Simulation summary

Compound & Symmetry & System & Theory & Remark & Result \\
\hline
ordered FePd6Zn0.5Hg0.5 & I4/mmm, No. 139 & - & PET-OMat-S (machine-learned potential) & - & G_H 46.00 GPa; Young's modulus E in the Hill approximation 124.8 GPa; ω_max(Γ) of the simulation cell 226.3 cm⁻¹; energy relative to the composition-weighted average of FePd6Zn and FePd6Hg in their P4/mmm forms 6.186 meV atom⁻¹; Poisson's ratio (Voigt–Reuss–Hill average) 0.357; aggregate compressional wave velocity V_P 4.285 km/s \\
mcbirneyite (copper(II) orthovanadate) & - & - & DFT (PBEsol) & - & density of states N(E) averaged over approximately E_F ± 0.4 eV 0.319 states/eV per atom \\
ruthenium (Ru) & R-3m, No. 166 & (0001) slab, 4.3 Å thick & OFR2 & - & surface energy 2.70 J/m2 \\
AuCu2InSn4 intermetallic & P-3m1, No. 164 & Pt at the Cu position, 1 of 8 replaced & SCAN & doubtful: it includes the strain energy of another functional's geometry & substitution energy E_sub -1.39 eV \\